Task: estimate the r2SCAN+rVV10 result for the neutral point defect Va(W) in tantalum tungsten selenide (TaWSe4) [Pmma] (periodic cell with 24 atoms).
Answer: average outward relaxation of the first-neighbor shell around the defect 0.063 Å and max. displacement of host atoms 0.166 Å